Calculated properties

- KRhTe2 in P-3m1: r2SCAN+rVV10 nearest neighbours (Rh–Te) 2.69 Å, nearest neighbours (K–Te) 3.47 Å
- La3Ni2Al2 in Pbcm: r2SCAN nearest neighbours (Ni–Al) 2.50 Å, nearest neighbours (La–Ni) 2.77 Å, nearest neighbours (La–Al) 3.06 Å
- Fe3Ni2 in R-3m: r2SCAN nearest neighbours (Fe–Ni) 2.51 Å
- Bi2MgPdO6 in P2_1/c: r2SCAN nearest neighbours (Pd–O) 2.00 Å, nearest neighbours (Mg–O) 2.08 Å, nearest neighbours (Bi–O) 2.34 Å
- LaFeAl5 in P4/mmm: r2SCAN nearest neighbours (Fe–Al) 2.52 Å, nearest neighbours (La–Al) 3.06 Å
- hP16-tungsten triboride: r2SCAN nearest neighbours (B–B) 1.71 Å, nearest neighbours (W–B) 2.33 Å
- monocalcium arsenate in P-1: r2SCAN nearest neighbours (H–O) 0.98 Å, nearest neighbours (As–O) 1.65 Å, nearest neighbours (Ca–O) 2.37 Å
- CsHSeO3 in P-1: r2SCAN nearest neighbours (H–O) 1.00 Å, nearest neighbours (Se–O) 1.66 Å, nearest neighbours (Cs–O) 3.07 Å
- TbDyS2Cl2 in Pmm2: r2SCAN+rVV10 nearest neighbours (Dy–Cl) 2.66 Å, nearest neighbours (Tb–Cl) 2.67 Å, nearest neighbours (Dy–S) 2.71 Å, nearest neighbours (Tb–S) 2.71 Å
- La5Rh2Ge in I4/mcm: r2SCAN nearest neighbours (La–Rh) 2.96 Å, nearest neighbours (La–Ge) 3.36 Å
- La4Bi2AsP in P2/m: r2SCAN+rVV10 nearest neighbours (La–P) 3.08 Å, nearest neighbours (La–As) 3.10 Å, nearest neighbours (La–Bi) 3.27 Å
- VNi5Zn4 in P4/mmm: r2SCAN nearest neighbours (Ni–Zn) 2.49 Å, nearest neighbours (V–Ni) 2.53 Å
- Rh4CuAl3 in R-3m: r2SCAN nearest neighbours (Rh–Al) 2.53 Å, nearest neighbours (Rh–Cu) 2.58 Å
- Mn(HF2)2 in Fddd: r2SCAN+U nearest neighbours (H–F) 1.14 Å, nearest neighbours (Mn–F) 2.20 Å
- RbSr2PuO5 in Immm: r2SCAN nearest neighbours (Pu–O) 2.12 Å, nearest neighbours (Sr–O) 2.42 Å, nearest neighbours (Rb–O) 3.17 Å
- Sc3Hg4Cd in R-3m: r2SCAN nearest neighbours (Sc–Hg) 2.94 Å, nearest neighbours (Hg–Cd) 3.04 Å
- Zr2Ni3Zn9 in C2/c: r2SCAN nearest neighbours (Ni–Zn) 2.38 Å, nearest neighbours (Zr–Zn) 2.83 Å
- V12CrGa3 in Pmmm: r2SCAN nearest neighbours (V–V) 2.30 Å, nearest neighbours (V–Cr) 2.60 Å, nearest neighbours (V–Ga) 2.65 Å
- Cu3Zn3Te2O12 in I213: r2SCAN nearest neighbours (Cu–O) 1.92 Å, nearest neighbours (Te–O) 1.93 Å, nearest neighbours (Zn–O) 2.02 Å
- C6H12O4·H2O in C2: r2SCAN+rVV10 nearest neighbours (H–O) 0.99 Å, nearest neighbours (C–H) 1.09 Å
- K3AgHg2F9 in P-3m1: r2SCAN nearest neighbours (Ag–F) 2.19 Å, nearest neighbours (Hg–F) 2.25 Å, nearest neighbours (K–F) 2.98 Å
- MgAg2In2 in P-3m1: r2SCAN nearest neighbours (Ag–In) 2.77 Å, nearest neighbours (Mg–Ag) 2.82 Å
- Ac2Ag2In in Cmmm: r2SCAN nearest neighbours (Ag–Ag) 2.85 Å, nearest neighbours (Ag–In) 3.09 Å, nearest neighbours (Ac–Ag) 3.34 Å
- CaCuMg6O8 in P4/mmm: r2SCAN nearest neighbours (Cu–O) 1.97 Å, nearest neighbours (Mg–O) 2.04 Å, nearest neighbours (Ca–O) 2.17 Å